Computed values

attack of HF(aq) that breaks the Si–N bond of Si(OH)3-NHSi(OH)3 (a cluster representing silicon nitride), associative attack at 1 molar etchant, with 3 more water molecules included explicitly by PBE0-D3(BJ)/SMD//B3LYP-D4 (remark: this method missed its lab check; ωB97M-V's Si-N barriers are far below those from measured etch rates) => largest free energy barrier at 25 °C measured from the reactants or any preceding minimum 44.9 kJ/mol, log10 k (Eyring, per bond, k in s⁻¹, 25 °C, 1 M etchant) 4.9
cubic Y2O3, Y-site vacancy, charge +2, spin 3/2, on the Y site with 6 O at a mean 2.28 Å, about C2 symmetry, nucleus: Y with 6 O at 2.18 to 2.62 Å, 4.75 Å from the atom with the most spin, mean of 2 alike by r2SCAN on HSE06 geometries (remark: the state is in doubt; the ground state is unsure; the isotropic part lacks core polarization) => ⁸⁹Y isotropic hyperfine coupling constant 0.60 MHz, axial component b of the ⁸⁹Y hyperfine tensor (where A∥ = a + 2b) -0.07 MHz
gaseous Bi(vinyl)⁻, doublet, anion of: vinylbismuth by ωB97X-D3(BJ) => Hirshfeld charge q(Bi) -0.58 e, Hirshfeld group charge q(CH=CH₂) -0.42 e, unpaired spin population on bismuth from Hirshfeld analysis 0.94, vinyl Hirshfeld spin population 0.06
low-density amorphous InGaZnO4 (4.75 g/cm³), Ga atom (neighbours O at 1.81, 1.84 and 1.92 Å; H at 1.63 Å; nearest metal Zn at 2.95 Å; 1.63 Å from the defect) at an O vacancy holding one H (charge +1; as H on metal; the missing O was bonded to 2 Ga and 1 Zn; nearest metals Zn at 2.0 Å, Ga at 2.5 Å, Ga at 3.3 Å, In at 3.6 Å and In at 3.7 Å) by r2SCAN ΔSCF (remark: not checked against measurements; a learned potential made the glass; includes a lasting rearrangement of the glass; without the cell's charged background, about 0.2 eV higher per unit of positive charge) => Ga 2p XPS binding energy shift vs. the mean over Ga atoms in the defect-free film 0.48 eV
tetragonal TaP [I4_1md, No. 109], free-standing (112) nanofilm (thickness 1.09 nm), asymmetric slab of 10 atomic layers, Ta-terminated top surface by r2SCAN meta-GGA (remark: magnetic here, unlike the bulk, perhaps spuriously; functionals differ widely on its moments) => largest local magnetic moment on any atom 0.45 Bohr magnetons, lowest site magnetic moment (largest moment taken as positive) -0.01 Bohr magnetons, Σμ_i over all atoms in the 20-atom cell 1.00 Bohr magnetons
cubic RuAl [Pm-3m, No. 221], S bound to the Ru vacancy by r2SCAN+rVV10 on rescaled r2SCAN geometries (remark: not checked against measurements) => log₁₀ c_v for 50% S trapping at 100 °C (c_v in vacancies per host atom) -48.8, log₁₀ c_v for 50% S trapping at 400 °C (c_v in vacancies per host atom) -27.7, log₁₀ c_v for 50% S trapping at 800 °C (c_v in vacancies per host atom) -17.9
F/Al(110) with 26.7 F atoms nm⁻² adsorbed on the originally clean surface, reaction HF(g) → F(surface) + 1/2 H2(g), 0.90 nm² surface cell by RPBE//r2SCAN+rVV10 (remark: r2SCAN+rVV10 missed its lab check; a rebuilt layer, which a real surface needn't reach) => average reaction energy from zero to this coverage -1.62 eV
the reaction Mo(CH3C(CH2)(CH3)N)* → Mo* + CH3C(CH2)(CH3)N* on Si-terminated Mo3Si(110) by harmonic transition-state theory on r2SCAN+rVV10//rev-vdW-DF2 (remark: the same calculation in rev-vdW-DF2 missed its lab check on barriers; the saddle has no imaginary mode on a rigid slab; an earlier saddle may be higher) => lg(k_fwd/s⁻¹) at 200 °C 2.7, lg(k_fwd/s⁻¹) at 300 °C 4.5, lg(k_fwd/s⁻¹) at 400 °C 5.8, log10 of the reverse rate constant in s⁻¹ at 300 °C, per site at unit coverages 6.8
OSG (SiCOH) with a Si-CH2-Si to Si-O-Si ratio of 1:3 (Si32C16O48H32 cell), one CO2 molecule, bottleneck of one simulation box, ring composition Si9C1O8, nearest atom of the unperturbed glass 2.24 Å from the center, minimum guest–host separation r(O···H) = 2.08 Å by transition-state theory on r2SCAN+rVV10 (remark: not checked against measurements; the glass is a bond-switching model; may hold only below about 10^4 Pa; a lower path may be missing; uncertain by an order of magnitude or more; a real film may be far more permeable) => log₁₀[P/(mol m⁻¹ s⁻¹ Pa⁻¹)] (that cell, dilute gas, 25 °C) -30.6
graphite(0001), one impact of a neutral 14 eV Ar atom, incident at 45° from the normal, on a line that passes 1.47 Å from C at the top and 0.92 Å from C at the top, slab at 0 K by r2SCAN molecular dynamics (remark: not checked against measurements; one trajectory, not a mean) => number of target bonds broken and not re-formed 0.00
gas-phase NH3 oxidative addition at the rhodium center of [Rh(acac)(CO)] affording [RhH(acac)(NH2)(CO)], acac: acetylacetonate by PBE0-D3(BJ)//ωB97X-D3(BJ) (remark: the same calculation in ωB97M-V missed its lab check on activation energies) => ΔH‡(298 K) relative to separated reactants on the singlet surface -7.3 kJ/mol
interstitial B at the (131) twin boundary in C54 TiSi2, one solute atom per 0.73 nm², with a the shortest axis and c the longest by RPBE (remark: not checked against measurements) => solute-induced change in the work of separation per solute atom in the Rice-Wang model, solute staying where cleavage leaves it (negative = embrittling) 0.53 eV
gas-phase dissociative ionization e⁻ + ZnEt(NHMe) → ZnEt⁺ + NHMe + 2 e⁻ by CCSD(T)//ωB97X-D3(BJ) (remark: not checked against measurements) => thermodynamic threshold energy at 0 K 10.32 eV
stack of two antiparallel SnSe2 monolayers slipping from the AbC AcB to the AbC BaC stacking sequence, bottom-up stacking notation, uppercase anions by DFT-LDA (remark: not checked against measurements; the LDA lacks long-range dispersion) => interlayer binding energy 13.88 meV/Å²
isolated slab with 6 metal-atom layers built from bulk non-polar Pbcn Hf0.5Zr0.5O2 in the (100) orientation, bare slab biaxially strained by -1.5%, Hf and Zr on alternating cation planes, indices based on a 4.9 × 5.7 × 5.2 Å unit cell by PBEsol on r2SCAN+rVV10 geometries (remark: not checked against measurements) => bulk energy change from the unstrained monoclinic (P21/c) phase to the parent crystal at the slab's strain 152.6 meV per cation
the reactant complex of the gas-phase ligand exchange Ru(Me-amd)2(CO)2 + Al(CH3)3 → Ru(Me-amd)(CH3)(CO)2 + Al(Me-amd)(CH3)2, singlet; Me-amd: N,N'-dimethylacetamidinate by ωB97M-V//ωB97X-D3(BJ) (remark: not checked against measurements) => H − H(separated reactants) at 298 K -106.3 kJ/mol
dried amorphous SiO2, with strained, exposed Si and 1.4 free OH per nm², reaction O-H* + SiMe3(NMe2) → O-SiMe3* + HNMe2 (first ligand exchange), 1.45 nm² cell by RPBE//r2SCAN+rVV10 (remark: not checked against measurements; one patch of a glass that a learned potential made) => ΔE_rxn from the separated reactants to the separated products -0.65 eV, pre-desorption reaction energy, from separated reactants to adsorbed products -0.17 eV, desorption energy of the gaseous product -0.49 eV
Cl-substituted CoAl(110) (one Al replaced in the terminating Al/Co plane), relaxed Cl position: off-site by RPBE on rescaled rev-vdW-DF2 geometries (remark: the same calculation in rev-vdW-DF2 missed its lab check on pure metals) => substitution energy of Cl for Al (Cl referenced to gas-phase HCl minus ½ H2, Al to solid Al) 1.60 eV, segregation energy relative to the equivalent site 4.1 Å below the surface (negative if this site is favored) -4.30 eV
Si–O scission by H3PO4(aq) in [SiF3-OB(OH)3]⁻ (borosilicate glass model), associative attack at 1 molar etchant, with 3 more water molecules included explicitly by LC-ωPBE-D3(BJ)/SMD//B3LYP-D4 (remark: this method missed its lab check; the change with temperature is unreliable) => log10 k (Eyring, per bond, k in s⁻¹, 80 °C, 1 M etchant) 7.9, log10 k (Eyring, per bond, k in s⁻¹, 160 °C, 1 M etchant) 6.5
reaction CH3N(a) → CH2N(a) + H(a) on PtSi(011), Si termination, b < a < c axis convention by harmonic transition-state theory on optB88-vdW//rev-vdW-DF2 (remark: the same calculation in rev-vdW-DF2 missed its lab check on barriers; the surface itself rearranges) => lg(k_fwd/s⁻¹) at 200 °C 7.7, lg(k_fwd/s⁻¹) at 300 °C 8.6, lg(k_fwd/s⁻¹) at 400 °C 9.3
amorphous HfO2 film on amorphous In3GaZn2O8, Hf atom (bonded to 6 O at 1.99 to 2.25 Å; 2.4 Å from the defect's centre; 0.5 Å into the amorphous HfO2 from the interface) at an O vacancy (charge 0; 1.6 Å into the amorphous In3GaZn2O8 from the interface) in a stack by r2SCAN ΔSCF on HSE06 geometries (remark: atoms' shifts narrowly missed their lab check; one small model of the interface; the frozen core made Hf's shifts 21% too large in test molecules) => ΔE_B(Hf 4f) referenced to the average line position inside the a-HfO2 layer without the defect 0.06 eV
polar orthorhombic (Pca21) Hf0.5Zr0.5O2 with S on 3.12% of the anion sites, 0 GPa, Hf16Zr16O62S2 quasirandom supercell, single configuration, single domain, 1-axis on the long axis, 3-axis on the polarization vector as defined from cubic fluorite by r2SCAN+rVV10 (remark: not checked against measurements) => e33 -1.57 C m⁻², e31 -1.40 C m⁻², e32 -1.69 C m⁻², e15 -0.21 C m⁻², e24 0.69 C m⁻²
vacancy-compensated Y-doped HfO2 in the antipolar Pbca structure, 12.5% Y on cation sites, 3.12% V_O on O sites, relaxed lattice parameters and positions (zero stress), one Hf28Y4O62 SQS, no configurational averaging by DFT-LDA (remark: not checked against measurements) => energy relative to the polar o-phase (Pca2_1) -3.0 meV per formula unit
β-Si3N4(0001) surface with 6.0 NH2 and 6.0 NH groups per nm², Al atom (in CH3AlCl; bonded to C and Cl, and to 3 N of the surface) of the adsorbed product of the step N-H* + AlMe2Cl → N-AlMeCl* + CH4, coverage = 0.67/nm2 by r2SCAN ΔSCF on r2SCAN+rVV10 geometries (remark: not checked against measurements; the product may have lower forms) => Al 2p3/2 photoelectron binding-energy shift ΔE_b, taking Al bonded to 2 C and Cl in gaseous AlCl(CH3)2 as zero -2.88 eV, initial-state part of the Al 2p3/2 shift (relative to Al bonded to 2 C and Cl in gaseous AlMe2Cl) -1.35 eV, final-state (screening) part of the Al 2p3/2 shift (relative to Al bonded to 2 C and Cl in gaseous AlMe2Cl) -1.53 eV